*Al(C2H5)3I → *Al(C2H5)2I + *C2H5 on the Al-terminated (110) facet of Al3Ta by harmonic transition-state theory on optB88-vdW//rev-vdW-DF2 (remark: the same calculation in rev-vdW-DF2 missed its lab check on barriers; the saddle is mainly another motion than the bond's breaking) → log10 of the forward rate constant in s⁻¹ (200 °C) 8.6, log10 of the forward rate constant in s⁻¹ (300 °C) 9.4, log10 of the forward rate constant in s⁻¹ (400 °C) 9.9, log10 of the backward rate constant in s⁻¹ (300 °C, per site at unit coverages) 5.4
the reaction cyclo[CH(Si)CHCHCHCH]* → (Cp)* + Si* on Si-terminated TaSi2(10-12) by harmonic transition-state theory on optB88-vdW//rev-vdW-DF2 (remark: the same calculation in rev-vdW-DF2 missed its lab check on barriers) → log10 of the forward rate constant in s⁻¹ (200 °C) 3.9, log10 of the forward rate constant in s⁻¹ (300 °C) 5.7, log10 of the forward rate constant in s⁻¹ (400 °C) 7.0, log10 of the backward rate constant in s⁻¹ (300 °C, per site at unit coverages) 6.9
the reaction AlH3(N(CH3)3)* → AlH3* + N(CH3)3* on Al/Ni-terminated NiAl(110) precovered with 1.2 acac per nm², 1.64 nm² cell, acac: acetylacetonate by harmonic transition-state theory on RPBE//rev-vdW-DF2 (remark: only an estimate, as no saddle converged; may be too fast, as any rise to the separated fragments isn't counted) → log10 of the forward rate constant in s⁻¹ (200 °C) 8.6, log10 of the forward rate constant in s⁻¹ (300 °C) 9.5, log10 of the forward rate constant in s⁻¹ (400 °C) 10.1, log10 of the reaction probability per collision from the gas (300 °C, if the layer doesn't block it) -0.4
the reaction CCHC(O)CHCCHC* → CCHCCHCO* + CHC* on Ru(0001) by harmonic transition-state theory on r2SCAN+rVV10//rev-vdW-DF2 (remark: the same calculation in rev-vdW-DF2 missed its lab check on barriers) → log10 of the forward rate constant in s⁻¹ (200 °C) 1.4, log10 of the forward rate constant in s⁻¹ (300 °C) 3.6, log10 of the forward rate constant in s⁻¹ (400 °C) 5.1, log10 of the backward rate constant in s⁻¹ (300 °C, per site at unit coverages) 3.0
reaction HiPr-amd* → iPr-amd* + H* on Si-terminated NiSi2(111), HiPr-amd: N,N'-diisopropylacetamidine, iPr-amd: N,N'-diisopropylacetamidinate by harmonic transition-state theory on RPBE//rev-vdW-DF2 → log10 of the forward rate constant in s⁻¹ (200 °C) 5.9, log10 of the forward rate constant in s⁻¹ (300 °C) 7.1, log10 of the forward rate constant in s⁻¹ (400 °C) 8.0, log10 of the backward rate constant in s⁻¹ (300 °C, per site at unit coverages) 6.4, log10 of the reaction probability per collision from the gas (300 °C) -13.5
surface reaction cyclo[CCHCHCHCH](ads) → cyclo[CCCHCHCH](ads) + H(ads) on IrAl(110) with mixed Al/Ir termination by harmonic transition-state theory on RPBE//rev-vdW-DF2 → log10 of the forward rate constant in s⁻¹ (200 °C) 9.0, log10 of the forward rate constant in s⁻¹ (300 °C) 9.7, log10 of the forward rate constant in s⁻¹ (400 °C) 10.2, log10 of the backward rate constant in s⁻¹ (300 °C, per site at unit coverages) 5.1
breakup of surface-bound SiFN(CH3)2 into surface-bound SiN(CH3)2 and F fragments on (021)-oriented, Si-terminated C49 TiSi2 (crystal axes chosen so that a < c < b) by harmonic transition-state theory on r2SCAN+rVV10//rev-vdW-DF2 (remark: the same calculation in rev-vdW-DF2 missed its lab check on barriers) → log10 of the forward rate constant in s⁻¹ (200 °C) 3.9, log10 of the forward rate constant in s⁻¹ (300 °C) 5.7, log10 of the forward rate constant in s⁻¹ (400 °C) 7.0, log10 of the backward rate constant in s⁻¹ (300 °C, per site at unit coverages) 3.0
reaction of adsorbed Zn(C2H5) with adsorbed MoO2F2 to form adsorbed Zn(C2H5)F and MoO2F on Mo(110) by harmonic transition-state theory on rev-vdW-DF2 (remark: this method missed its lab check on barriers; only an estimate, as no saddle converged) → log10 of the forward rate constant in s⁻¹ (200 °C, per site at unit coverages) 8.1, log10 of the forward rate constant in s⁻¹ (300 °C, per site at unit coverages) 9.0, log10 of the forward rate constant in s⁻¹ (400 °C, per site at unit coverages) 9.6, log10 of the backward rate constant in s⁻¹ (300 °C, per site at unit coverages) 10.5
reaction AlH(Cp)* → Al(Cp)* + H* on Al/Sc-terminated Al3Sc(111) by harmonic transition-state theory on rev-vdW-DF2 (remark: this method missed its lab check on barriers) → log10 of the forward rate constant in s⁻¹ (200 °C) 11.5, log10 of the forward rate constant in s⁻¹ (300 °C) 11.8, log10 of the forward rate constant in s⁻¹ (400 °C) 12.1, log10 of the backward rate constant in s⁻¹ (300 °C, per site at unit coverages) 10.6
H loss from CH2C* to give CHC* and H* on the N-terminated (10-11) facet of epsilon-TaN by harmonic transition-state theory on RPBE//rev-vdW-DF2 → log10 of the forward rate constant in s⁻¹ (200 °C) 4.4, log10 of the forward rate constant in s⁻¹ (300 °C) 5.9, log10 of the forward rate constant in s⁻¹ (400 °C) 6.9, log10 of the backward rate constant in s⁻¹ (300 °C, per site at unit coverages) 3.8
reaction Co(Me-amd)2* + H* → Co(Me-amd)* + HMe-amd* on Co/Si-terminated CoSi(100), HMe-amd: N,N'-dimethylacetamidine, Me-amd: N,N'-dimethylacetamidinate by harmonic transition-state theory on RPBE//rev-vdW-DF2 (remark: the barrier may be too low, as DFT didn't follow the whole path; the barrier may be far too high, as the path may not begin at the reactant's lowest pose) → log10 of the forward rate constant in s⁻¹ (200 °C, per site at unit coverages) -0.2, log10 of the forward rate constant in s⁻¹ (300 °C, per site at unit coverages) 2.1, log10 of the forward rate constant in s⁻¹ (400 °C, per site at unit coverages) 3.7, log10 of the backward rate constant in s⁻¹ (300 °C, per site at unit coverages) 7.0
the reaction NH* + O* → OH* + N* on Al-terminated γ-TiAl(110) by harmonic transition-state theory on rev-vdW-DF2 (remark: this method missed its lab check on barriers) → log10 of the forward rate constant in s⁻¹ (200 °C, per site at unit coverages) 1.0, log10 of the forward rate constant in s⁻¹ (300 °C, per site at unit coverages) 3.1, log10 of the forward rate constant in s⁻¹ (400 °C, per site at unit coverages) 4.6, log10 of the backward rate constant in s⁻¹ (300 °C, per site at unit coverages) 8.5